{"formula": "MnCoB4", "sg": "Pmn21", "xc": "r2SCAN+rVV10", "ρ [g/cm³]": 6.07, "formation energy ΔE_cp relative to the most competing phases [meV per atom]": 101, "E_coh [eV/atom]": 5.80}
{"formula": "(N₃S₄)(HSO₄)", "sg": "P1", "xc": "r2SCAN+D4", "theoretical minimum direct band gap [eV]": 2.22}
{"formula": "RbNa₂ScF₆", "sg": "R3c", "xc": "r²SCAN", "ρ [g/cm³]": 3.26, "formation energy ΔE_cp relative to the most competing phases [meV per atom]": 43, "E_coh [eV/atom]": 4.73}
{"formula": "CuZn₂GaS₄", "sg": "Pmn2₁", "xc": "r²SCAN", "ρ [g/cm³]": 4.26, "formation energy ΔE_cp relative to the most competing phases [meV per atom]": 7, "E_coh [eV/atom]": 3.53}
{"formula": "Li₅BeAsS₂", "sg": "P3m1", "xc": "r²SCAN", "theoretical energy gap [eV]": 1.98}
{"formula": "Ra2AcAsO6", "sg": "Fm-3m", "xc": "r2SCANh", "formation energy [eV/atom]": -2.65}
{"formula": "MnB", "sg": "Pnma", "xc": "GGA-PBE", "volume per atom [Å3/atom]": 8.3}
{"formula": "BiCuMo2O8", "sg": "I-4", "xc": "r2SCAN+rVV10", "formation energy [eV/atom]": -1.77}
{"formula": "NbNSe", "sg": "Pmmn", "xc": "r²SCAN", "ρ [g/cm³]": 5.32, "formation energy ΔE_cp relative to the most competing phases [meV per atom]": 24, "E_coh [eV/atom]": 5.54, "DOS(E_F) [per eV per atom]": 0.02}
{"formula": "LiOsO₃", "sg": "Pnnm", "xc": "r²SCAN", "volume per atom [Å3/atom]": 9.8}
{"formula": "MnZrV₂O₈", "sg": "I4̄", "xc": "r2SCAN+U", "ρ [g/cm³]": 4.88, "formation energy ΔE_cp relative to the most competing phases [meV per atom]": 23}
{"formula": "Eu2Pt2In", "sg": "C2/c", "xc": "r²SCAN", "magnetic moment per atom [μB/atom]": 2.81}